Be migration by the vacancy mechanism in Ag in Fm-3m (on Ag's site, paired with a vacancy of Ag) was studied in PBEsol on r2SCAN geometries (remark: not checked against measurements), where its migration barrier in all three dimensions equals 0.38 eV, its energy of the highest solute–vacancy exchange transition state above the lowest-energy solute–vacancy pair equals 0.38 eV and its solute–vacancy binding energy (positive = attractive) equals -0.02 eV.
Within ωB97M-V/SMD//B3LYP-D4 with 12 explicit outer waters, the aqueous equilibrium [HfF3(OH)(H2O)2] + HF + H2O ⇌ [HfF4(H2O)4] (remark: not checked against measurements, and ωB97M-V/SMD's mean absolute error on binding constants is 2.5 log units) is found to have a common logarithm of the reaction equilibrium constant at 25 °C of 5.9 and a standard Gibbs free energy change for the reaction at 25 °C of -33.5 kJ/mol.
the F_O defect in amorphous InGaZnO₄ with a low mass density of 4.75 g cm⁻³ (at an O site originally bonded to In at 2.11 Å, In at 2.14 Å, In at 2.26 Å) was studied in r²SCAN (remark: a learned potential made the glass; not checked against measurements; one site in one model), where its Fermi level, counted upwards from the conduction band minimum, at which the ion takes two electrons and parts into a neutral O vacancy and a distant ion (charge +1) equals 0.43 eV.
Within PBEsol on rescaled r2SCAN geometries, a freestanding 0.71-nm-thick (111)-oriented thin film of Au in Fm3̄m (3 atomic layers, with 6.8 Cl atoms/nm² adsorbed in an ordered layer on the top face, 300 K, current along [10-1]) (remark: not checked against measurements; the adsorbed atoms are so close that they probably repel and overlap) is found to have a conductance per unit width in the ballistic limit of 6.39 G₀/nm, a ballistic conductance normalised to cross-sectional area of 0.701 ×10¹⁵ S/m², a ratio of ballistic conductance per cross-sectional area to that of the bulk of 0.763, a fraction of bulk conductivity at the same constant scattering time of 0.477 and a fraction of the adsorbate-free film's ballistic conductance along the same lattice direction of 0.702.
Within HSE, C on Al's site next to a vacancy of Al in alpha-Al2O3 in R-3c (charge +1, spin 3/2, about C1 symmetry, nucleus: O with 4 Al at 1.87 to 2.01 Å, 10.32 Å from the atom with the most spin) (remark: a state with opposed spins is lower; the ground state is unsure) is found to have a p-orbital spin population in the atom's PAW sphere of 0.115 electrons.
the elementary step SiHCl₃* → SiHCl₂* + Cl* on the Si termination of NbSi₂(101̄2) at 16.3 nm⁻² F precoverage (1.53 nm² cell) was studied in rev-vdW-DF2 (remark: this method missed its lab check on clean surfaces' barriers; the surface itself rearranges; the layer has a lower arrangement that the search missed; the barrier may be too high, as the path starts above the reactants' lowest state; the layer rearranges into a higher form than its reference, and a lower one may exist; may include a further rebuilding of the surface), where its forward activation barrier from the adsorbed reactant equals 4.19 eV.
Within r²SCAN, GaInS₂Se monolayer (α-In₂Se₃ type, S-Ga-Se-In-S bottom to top) (the polar form is the one with its fourfold metal below, uniform polarization reversal at fixed lattice) (remark: not checked against measurements) is found to have a forward switching barrier from the polar form of 438.67 meV per 5-atom cell and a backward polarization reversal barrier from the reversed form of 10.56 meV per 5-atom cell.
Within r²SCAN, an O atom (bonded to 1 In and 2 Zn; 2.95 Å from the defect) at interstitial H (charge -1; as a hydroxyl; nearest metals Zn at 2.5 Å, In at 2.6 Å, Zn at 2.9 Å, In at 2.9 Å and Zn at 3.4 Å) in amorphous 1:1:4 indium-gallium-zinc oxide (remark: not checked against measurements; a learned potential made the glass; metals trap two of the electrons, and in HSE06 such forms are almost never as stable as charge +1; includes a lasting rearrangement of the glass; without the cell's charged background, about 0.2 eV higher per unit of positive charge; with the core hole its sign may differ) is found to have an O 1s binding energy shift in the initial-state approximation, relative to the O mean in the pristine film of 0.07 eV and a change in the atom's initial-state O 1s binding energy on introducing the defect of 0.20 eV.
Within ωB97M-V/SMD//B3LYP-D4, the aqueous cleavage of the Sc-O bond of Sc(OH)F(H2O)-OSc(OH)2(H2O) (a cluster model of Sc2O3) by HF with H3O⁺ (3 further explicit waters, etchant at 1 mol/L, its parts already together, a path on which the metal first binds the new group) (remark: this method missed its lab check; another path, with a much lower barrier, may be taken instead; the metal has fewer neighbors than in many solids, so may react far more easily than its film; the metal may hold too few waters; ωB97M-V's barriers on metals are below measured ones; forms with a further bridge, which can be much lower, were left out) is found to have a Gibbs free energy barrier at 25 °C (largest rise from the reactants or any preceding minimum) of 43.9 kJ/mol and a log10 of the per-bond transition state theory rate in s⁻¹ at 25 °C with 1 M preformed etchant complex of 5.1.
Within PBEsol ΔSCF on r2SCAN+rVV10 geometries, a Cl atom (bonded to Ta, and to Mo of the surface; one of 2 alike) of intact adsorbed TaCl5 on clean (110) surface of molybdenum (coverage 0.89 per nm²) (remark: not checked against measurements; at best metastable, as a reacted form is lower) is found to have a ΔE_B(Cl 2p3/2) + Φ(adsorbate-free surface), relative to the average over 5 Cl bonded to Ta in gaseous TaCl₅ of -2.29 eV.
Within TASK on r2SCAN geometries, Sn-doped GaP (F-43m, 7.7×10²⁰ cm⁻³, 3.12% of Ga sites substituted) (periodic array of neutral dopants, at the undoped r2SCAN lattice, no spin-orbit coupling) (remark: not checked against measurements) is found to have a number of free electrons per dopant atom of 1.
Within LAK on r2SCAN geometries, an O atom (bonded to 2 Ga and 1 Zn; 3.91 Å from the defect) at an O vacancy (charge +2; the missing O was bonded to 2 Ga and 2 Zn; nearest metals Ga at 1.9 Å, Zn at 2.2 Å, Zn at 2.3 Å, Ga at 3.3 Å and Zn at 3.6 Å) in Ga-Zn-O in the amorphous phase (Ga:Zn at. ratio 1:1) (remark: such values missed their lab check; a learned potential made the glass; includes a lasting rearrangement of the glass) is found to have a ¹⁷O NMR quadrupolar coupling parameter C_Q of 5.06 MHz.
Within B3LYP-D4/C-PCM with no outer waters, MoO₂(C₂HO₄)₂(C₂O₄)²⁻ (aq) (distorted octahedral, singlet, ligand bound by 4 carboxyl O, protonated at carboxyl O ×2; ligand, in any protonation state: oxalate) is found to have a d(O–H) of the most positively charged hydrogen of 0.982 Å, a zero-point vibrational energy (ZPVE) of 283.8 kJ/mol and a coordination number of Mo of 6.
Within r2SCAN + T-matrix and Boltzmann transport, the point defect Znᵢ in cubic AlP (charge +2, no free-carrier scattering, 1e20 defects/cm³, 300 K, relaxation-time approximation) (remark: this method missed its lab check on dopants that give free carriers; the defect's scattering is probably a little low) is found to have a frequency below which phonons contribute 50% of κ_L of 2.1 THz and a mean free path below which phonons carry 50% of the heat of 250 nm.
Within r²SCAN, a regular Hf-O bond near the interface of HfO2 on Si(001) (1.7 Å into the amorphous HfO2 from interface 1, the upper (001) face of Si against HfO2, total charge 0, reaction: among the atoms of Hf-O + HF, a step that breaks Si-O, O-Hf, O-H and Hf-F and forms Si-F, O-H and O-Hf) (remark: one path at one site in one model; a more direct path may be much lower; an end point may not be fully relaxed; only H's modes are counted; not checked against measurements) is found to have a ZPE(TS) − ZPE(initial state), H isotope of -0.018 eV, a ΔZPE of the forward barrier for D of -0.013 eV, a ZPVE correction to the reverse reaction barrier with H of -0.028 eV, a ΔZPE‡_rev (D) of -0.020 eV, a zero-point energy of the products minus that of the reactants, with hydrogen of 0.010 eV and a ΔZPE of reaction for D of 0.007 eV.
V_Ta–Ni_Ta in θ-TaN in P6̄m2 (in the lowest form on its migration path) was studied in RPBE (remark: a rival form or path lies close; not checked against measurements), where its lowest eigenvalue of the elastic dipole tensor (positive for lattice expansion) equals -16.4 eV, its intermediate eigenvalue of the elastic dipole tensor (positive for lattice expansion) equals -3.8 eV and its P_1 (elastic dipole principal values ordered P_1 ≥ P_2 ≥ P_3, positive for dilatation of the crystal) equals -3.8 eV.